DFT results

## tetragonal RbMgSb in P4/nmm, at 0.5 GPa
DFT-r2SCAN results
change in volume: -2.084 %

## trigonal Si3C in P3m1, at 5 GPa
DFT-r2SCAN results
change in volume: -3.943 %

## trigonal InAl5AsSb5 in P3m1, at 1.5 GPa
DFT-HSE06 results
change in volume: -2.482 %

## rhombohedral La2Ge2Se in R-3m, at 2 GPa
DFT-r2SCAN results
change in volume: -2.835 %

## chalcopyrite AgGaSe2, at 1.5 GPa
DFT-HSE06 results
change in volume: -2.543 %

## MgTe in R3m, at 1.5 GPa
DFT-r2SCAN results
change in volume: -3.698 %

## rhombohedral Cd5SSe3Te in R3m, at 8 GPa
DFT-HSE06 results
change in volume: -11.65 %

## rhombohedral Te2As2S in R-3m, at 1 GPa
rev-vdW-DF2 results
change in volume: -2.564 %

## scheelite-type LuVO4 in I41/a, at 10 GPa
DFT-HSE06 results
change in volume: -5.389 %

## hexagonal TiAs in P63/mmc, at 2.5 GPa
DFT-r2SCAN results
change in volume: -1.884 %

## rhombohedral ThOsH6 in R-3m, at 4 GPa
DFT-r2SCAN results
change in volume: -3.451 %

## trigonal Cd2OS in P3m1, at 1.5 GPa
DFT-r2SCAN results
change in volume: -1.887 %

## tetragonal RbK2ReO4 in I-4, at 10 GPa
DFT-r2SCAN results
change in volume: -18.20 %

## trigonal GaAl5N4P2 in P3m1, at 3 GPa
DFT-r2SCAN results
change in volume: -1.962 %

## tetragonal ordered Sn0.25Si0.75 in P-4m2, at 0.5 GPa
DFT-r2SCAN results
change in volume: -0.626 %

## tetragonal WPd3 in I4/mmm, at 10 GPa
DFT-r2SCAN results
change in volume: -3.593 %

## tetragonal K2TlInCl8 in I-4, at 1 GPa
DFT-r2SCAN results
change in volume: -5.646 %

## KNi2Se2 in I4/mmm, at 8 GPa
DFT-PBEsol results
change in volume: -11.78 %

## tetragonal PdSe in P42/mmc, at 3 GPa
DFT-PBEsol results
change in volume: -3.389 %

## W3Fe5 in P4/mmm, at 3 GPa
DFT-r2SCAN results
change in volume: -1.228 %

## tetragonal InP in I4/m, at 0.5 GPa
DFT-PBEsol results
change in volume: -0.998 %

## tetragonal CdIn2SiN4 in I-42m, at 5 GPa
DFT-HSE06 results
change in volume: -2.813 %

## In2AlAs2Sb in I-4m2, at 4.5 GPa
DFT-r2SCAN results
change in volume: -6.552 %

## tetragonal B3N2P in I-4m2, at 9 GPa
DFT-r2SCAN results
change in volume: -3.037 %